DFT results

loss of one H atom from adsorbed BH3 to the Mo(110) surface, leaving BH2* and H*, at a (CH3)3CN precoverage of 2.9 per nm², 1.75 nm² cell by harmonic transition-state theory on RPBE//rev-vdW-DF2 (remark: the barrier may be too high, as the path starts above the reactants' lowest state; any barrier to entering the layer is left out) => base-10 logarithm of the reaction probability per incident gas molecule at 300 °C, if not blocked by the layer 0.0